DFT results

1. AuCuSn$_2$ [P$\bar{6}$m2, No. 187]: r2SCAN meta-GGA lowest optical phonon at the zone centre (negative if imaginary) 47.18 cm⁻¹
2. CdHgZnS3 [Cm]: PET-OMat-S (machine-learned potential) lowest optical phonon at the zone centre (negative if imaginary) 36.36 cm⁻¹
3. PtNiGeSi [P4mm]: PET-OMat-S (machine-learned potential) lowest optical phonon at the zone centre (negative if imaginary) 114.7 cm⁻¹
4. La2GaAlO6 [I4/m]: SevenNet-l3i5 (machine-learned potential) lowest optical phonon at the zone centre (negative if imaginary) -87.94 cm⁻¹
5. Sn$_2$SiGe$_3$ [Cm, No. 8]: PET-OMat-S (machine-learned potential) lowest optical phonon at the zone centre (negative if imaginary) 60.58 cm⁻¹
6. CoAg$_2$Cu [P4mm, No. 99]: MACE-MPA-0 (machine-learned potential) lowest optical phonon at the zone centre (negative if imaginary) 77.95 cm⁻¹
7. SnGeS$_2$Se$_2$ [Pm, No. 6]: PBE+D3(BJ) lowest optical phonon at the zone centre (negative if imaginary) 73.83 cm⁻¹
8. Ag$_2$NiSn [Pmn2$_1$, No. 31]: SevenNet-l3i5 (machine-learned potential) lowest optical phonon at the zone centre (negative if imaginary) 60.01 cm⁻¹
9. AgCdIn [Fmmm, No. 69]: SevenNet-l3i5 (machine-learned potential) lowest optical phonon at the zone centre (negative if imaginary) 35.33 cm⁻¹
10. TaNbN2 [Pmc21]: PET-OMAD-S (machine-learned potential) lowest optical phonon at the zone centre (negative if imaginary) 87.63 cm⁻¹
11. MgCdZnTe$_3$ [P3m1, No. 156]: DFT (PBE) lowest optical phonon at the zone centre (negative if imaginary) 31.69 cm⁻¹
12. Fe$_2$SeTe [P$\bar{6}$m2, No. 187]: DFT (PBEsol) lowest optical phonon at the zone centre (negative if imaginary) 122.5 cm⁻¹
13. BiSbSe$_3$ [R3m, No. 160]: PET-MAD-S 1.6+D3(BJ) (machine-learned potential) lowest optical phonon at the zone centre (negative if imaginary) 45.62 cm⁻¹
14. MgYRu [Cmcm]: PET-OMAD-S (machine-learned potential) (remark: doubtful: it relaxed to a cell whose proportions differ from the given one's by over 8%) lowest optical phonon at the zone centre (negative if imaginary) -56.63 cm⁻¹
15. IrNiSi$_2$ [Pmn2$_1$, No. 31]: MACE-MPA-0 (machine-learned potential) lowest optical phonon at the zone centre (negative if imaginary) 90.10 cm⁻¹
16. RhCo [P$\bar{6}$m2, No. 187]: DFT (PBE) lowest optical phonon at the zone centre (negative if imaginary) 150.3 cm⁻¹
17. WMoO$_4$ [Cm, No. 8]: PET-OMat-S+D3(BJ) (machine-learned potential) lowest optical phonon at the zone centre (negative if imaginary) 172.2 cm⁻¹
18. LiAg2Br3 [Cmmm]: PET-OMat-S (machine-learned potential) lowest optical phonon at the zone centre (negative if imaginary) -36.83 cm⁻¹
19. Fe$_2$Co$_3$Ga [P4/mmm, No. 123]: PET-OMat-S (machine-learned potential) lowest optical phonon at the zone centre (negative if imaginary) 135.3 cm⁻¹
20. Ge$_3$C [P3m1, No. 156]: PET-OMat-S (machine-learned potential) lowest optical phonon at the zone centre (negative if imaginary) 56.02 cm⁻¹
21. InGaAlSb3 [P3m1]: PET-OMat-S (machine-learned potential) lowest optical phonon at the zone centre (negative if imaginary) 32.05 cm⁻¹
22. ScCu$_3$In$_2$O$_6$ [C2/m, No. 12]: MACE-MPA-0 (machine-learned potential) lowest optical phonon at the zone centre (negative if imaginary) 64.38 cm⁻¹
23. Ce$_2$NAs [R$\bar{3}$m, No. 166]: PET-OMat-S (machine-learned potential) lowest optical phonon at the zone centre (negative if imaginary) 99.57 cm⁻¹
24. In4GaP2As3 [R3m]: PET-OMat-S (machine-learned potential) lowest optical phonon at the zone centre (negative if imaginary) 33.48 cm⁻¹
25. ScTaGaAl [Pmm2, No. 25]: DFT (PBEsol) lowest optical phonon at the zone centre (negative if imaginary) 98.20 cm⁻¹
26. GaAlBi$_2$ [P3m1, No. 156]: optB88-vdW lowest optical phonon at the zone centre (negative if imaginary) 42.94 cm⁻¹
27. PdCdO3 [Cc]: DFT (PBEsol) lowest optical phonon at the zone centre (negative if imaginary) 49.04 cm⁻¹
28. InGaNAs [P3m1, No. 156]: DFT (PBEsol) lowest optical phonon at the zone centre (negative if imaginary) 67.47 cm⁻¹
29. Hg$_2$ZnTe$_3$ [Imm2, No. 44]: PET-OMat-S (machine-learned potential) lowest optical phonon at the zone centre (negative if imaginary) 24.82 cm⁻¹
30. Al$_5$PAs$_4$ [Imm2, No. 44]: DFT (PBE) lowest optical phonon at the zone centre (negative if imaginary) 77.48 cm⁻¹
31. In2PBr [Pmn21]: DFT (PBEsol) lowest optical phonon at the zone centre (negative if imaginary) 35.00 cm⁻¹
32. IrPd [P4/mmm, No. 123]: DFT (PBE) lowest optical phonon at the zone centre (negative if imaginary) 150.1 cm⁻¹